Calculated properties

hexagonal BCo₆Ge₂ (P-62m), Co(Ge)⁰ center, 27-atom cell / HSE06 / cell spin magnetic moment 29.31 μ_B / largest atomic spin magnetic moment 1.879 μ_B
orthorhombic AlCu₂InO₄ (Pmma), Inᵢ⁰ center, 32-atom cell, from the pure elements / PBEsol / E_f 3.27 eV